- BaLaYHfO6 (space group P21): r2SCAN meta-GGA bulk modulus B 150 GPa
- Ni2MoS5 (space group P3m1): r2SCAN+rVV10 ΔHf -0.59 eV atom⁻¹
- Sr4GaTi2RuO12 (space group C2/m): r2SCAN+U calculated E_gap 1.14 eV
- MnZn2Ga2P4 (space group P3m1): r2SCAN+rVV10 mean atomic volume 18.8 Å^3/atom
- V6InGa (space group P4/mmm), (103) surface: r2SCAN meta-GGA surface formation energy 2.31 J/m^2
- K2Ag4Te2Se (space group C2/m): r2SCAN+rVV10 mean atomic volume 26.9 Å^3/atom
- MAX-phase Cr2GeC, no spin: r2SCAN meta-GGA mean atomic volume 11.0 Å^3/atom
- Zr2Ta3W (space group R-3m): r2SCAN meta-GGA ΔHf 0.00 eV atom⁻¹
- Fe12Si2O21(OH)2 (space group C2): r2SCAN+U+rVV10 ΔHf -1.85 eV atom⁻¹
- Ta5B3 (space group P2/m): r2SCAN meta-GGA net magnetic moment μ 0.00 μB/atom
- Ba2Sr6Ti5Re3O24 (space group C2/m): r2SCAN+U calculated lowest direct bandgap 0.83 eV
- FeGa2Al (space group Cmcm): r2SCAN meta-GGA ΔHf -0.06 eV atom⁻¹
- FeNi3 (space group P63/mmc), (20-21) face: r2SCAN meta-GGA work function Φ 4.77 eV
- CsTaS4 (space group Cm): HSE06 hybrid DFT mean atomic volume 40.5 Å^3/atom
- Hf5Nb3 (space group Immm): r2SCAN meta-GGA ΔHf 0.05 eV atom⁻¹
- Ti2NbCr3Ge3 (space group Amm2): r2SCAN meta-GGA shear elastic modulus 90 GPa, Young's modulus 222 GPa